{"formula": "Ga3AlPSb3", "sg": "P3m1", "xc": "hybrid DFT (HSE06)", "formation energy [eV per atom]": -0.3}
{"formula": "ordered Mg0.5Zn0.5SnP2O8", "sg": "No. 12", "xc": "MACE-MPA-0 (machine-learned potential)", "bulk modulus [GPa]": 68}
{"formula": "LaCoAl", "sg": "No. 57", "case": "substitutional Ir on the Co site (Ir_Co), 1/8 substitution", "xc": "r²SCAN-L", "density of states within about 0.4 eV of the Fermi level [states/eV per atom]": 0.735}
{"formula": "Ti5Se2S2", "sg": "No. 12", "xc": "DFT (PBEsol)", "formation energy [eV per atom]": -1.3}
{"formula": "NiAgAl2(110) surface", "sg": "No. 123", "case": "10.2 Å slab", "xc": "DFT (PBEsol)", "remark": "doubtful", "density of states within about 0.2 eV of the Fermi level [states/eV per atom]": 0.338}
{"formula": "NiBi2F8", "sg": "No. 12", "case": "2D slab, 2-layer", "xc": "HISS", "remark": "not the ground state", "ionization energy [eV]": 9.9}
{"formula": "Ta2MoFe", "sg": "Fm-3m", "case": "(110) surface, 6.6 Å film", "xc": "DFT (r2SCAN)", "remark": "doubtful", "calculated band gap [eV]": 0.0}
{"formula": "Ba4PdZn3", "sg": "No. 25", "case": "neutral Pd monovacancy (V_Pd), 32 atoms per supercell", "xc": "r²SCAN+SOC", "density of states within about 0.4 eV of the Fermi level [states/eV per atom]": 0.885}
{"formula": "GeSi3C(11-20) surface", "sg": "No. 166", "case": "7.2 Å slab", "xc": "mBEEF", "remark": "doubtful: it includes the strain energy of another functional's geometry", "surface energy [J/m²]": 1.2}
{"formula": "Co2NiCu", "sg": "No. 156", "xc": "SCAN+rVV10", "density of states within about 0.4 eV of the Fermi level [states/eV per atom]": 0.695, "spin polarisation near the Fermi level [%]": -56.06, "largest spin moment on one atom [μB]": 1.830}
{"formula": "Mg8Pd2Sn3(100) surface", "sg": "No. 65", "case": "13.0 Å slab", "xc": "PET-OMat-S (machine-learned potential)", "surface energy [J/m²]": 0.5}
{"formula": "Ta3B4", "sg": "No. 71", "case": "substitutional Ga on the B site (Ga_B) (9-fold site), 1/20 substitution", "xc": "DFT (PBEsol)", "density of states within about 0.4 eV of the Fermi level [states/eV per atom]": 0.281}
{"formula": "VIr3", "sg": "P63/mmc", "case": "(0001) surface, 4.3 Å film", "xc": "r²SCAN+SOC", "surface energy [J/m²]": 2.6}
{"formula": "Sr5TaSb3O15", "sg": "No. 156", "xc": "hybrid DFT (HSE06)", "formation energy [eV per atom]": -2.4}
{"formula": "AuF2", "sg": "Cmce", "case": "Cu substituting for Au, 1 in 8", "xc": "vdW-DF", "density of states within about 0.4 eV of the Fermi level [states/eV per atom]": 0.525, "net spin moment of the cell [μB]": 0.009, "largest spin moment on one atom [μB]": 0.004}
{"formula": "Rh3CuZn2(010) surface", "sg": "No. 65", "case": "12.6 Å slab", "xc": "HISS", "work function [eV]": 5.0}